formula; system; method; remark; result
non-crystalline Ga-Zn oxide of metal composition Ga:Zn = 1:5; Zn atom (bonded to 4 O at 1.93 to 2.09 Å), pristine, quenched model 7; r2SCAN with semicore states; "such values missed their lab check; a learned potential made the glass"; zinc-67 quadrupolar coupling C_Q -19.1 MHz
non-crystalline In-Zn oxide of metal composition In:Zn = 1:5; "Zn atom (bonded to 4 O; 3.69 Å from the defect) at interstitial H (charge -1; as H on metal; nearest metals Zn at 1.7 Å, Zn at 1.7 Å, Zn at 2.9 Å, Zn at 3.1 Å and Zn at 3.2 Å)"; HSE06 on r2SCAN geometries; "such values missed their lab check; a learned potential made the glass; usually not the lowest form at this charge; the sign means little, as η is near 1"; zinc-67 quadrupolar coupling C_Q -16.7 MHz
non-crystalline In-Zn oxide of metal composition In:Zn = 1:2; "Zn atom (bonded to 4 O; 3.92 Å from the defect) at interstitial H (charge +1; as a hydroxyl; nearest metals In at 2.5 Å, In at 2.5 Å, In at 2.6 Å, In at 2.7 Å and In at 3.5 Å)"; LAK on r2SCAN geometries; "such values missed their lab check; a learned potential made the glass; includes a lasting rearrangement of the glass"; zinc-67 quadrupolar coupling C_Q -24.9 MHz
non-crystalline Ga-Zn oxide of metal composition Ga:Zn = 1:2; "Zn atom (neighbours O at 1.95, 1.96 and 2.05 Å; H at 1.64 Å; nearest metal Zn at 2.65 Å; 1.64 Å from the defect) at an O vacancy holding two H (charge +2; as one H on metal and a hydroxyl; the missing O was bonded to 1 Ga and 3 Zn; nearest metals Zn at 1.7 Å, Zn at 2.0 Å, Zn at 2.9 Å, Ga at 3.0 Å and Zn at 3.1 Å)"; LAK on r2SCAN geometries; "such values missed their lab check; a learned potential made the glass; includes a lasting rearrangement of the glass"; "zinc-67 quadrupolar coupling C_Q 15.6 MHz; quadrupolar asymmetry parameter η_Q 0.79"
amorphous Ga-Zn oxide (Ga:Zn = 1:1); "Zn atom (bonded to 4 O; 2.79 Å from the defect) at interstitial H (charge -1; as a hydroxyl; nearest metals Ga at 2.5 Å, Zn at 2.6 Å, Zn at 2.8 Å, Zn at 2.8 Å and Ga at 3.1 Å)"; HSE06 on r2SCAN geometries; "such values missed their lab check; a learned potential made the glass; metals trap two of the electrons; includes a lasting rearrangement of the glass"; zinc-67 quadrupolar coupling C_Q -23.0 MHz